{"compound": "Sr2N", "space_group": "R-3m", "system": "(11-20) surface, 5.8 Å film", "method": "PET-MAD-S 1.6 (machine-learned potential)", "surface energy [J/m2]": 0.7}
{"compound": "CuLaSbO", "space_group": "P4/nmm", "system": "(100)-oriented surface, 8.2 Å film", "method": "SevenNet-0 (machine-learned potential)", "surface energy [J/m2]": 0.4}
{"compound": "chalcopyrite GaAgSe₂", "space_group": "I4̄2d", "system": "(110)-oriented surface, 8.6 Å film", "method": "GGA-PBE", "surface energy [J/m2]": 0.3}
{"compound": "Al₅Cu₂Ag₂Ni", "space_group": "Cm", "system": "(010)-oriented surface, 8.2 Å film", "method": "GGA-PBEsol", "surface energy [J/m2]": 1.4}
{"compound": "TiPtSi2", "space_group": "Pmn21", "system": "(100) surface, 7.1 Å film", "method": "GGA-PBEsol", "surface energy [J/m2]": 1.9}
{"compound": "VTi₂CN₂", "space_group": "P3m1", "system": "(112̄0)-oriented surface, 8.9 Å film", "method": "r²SCAN", "remark": "doubtful: it includes the strain energy of another functional's geometry", "surface energy [J/m2]": 2.9}
{"compound": "In₄P₃As", "space_group": "Cm", "system": "(010)-oriented surface, 8.4 Å film", "method": "r²SCAN", "surface energy [J/m2]": 0.6}
{"compound": "Bi2NbVO8", "space_group": "I-4m2", "system": "(100) surface, 3.7 Å film", "method": "r²SCAN", "surface energy [J/m2]": 0.4}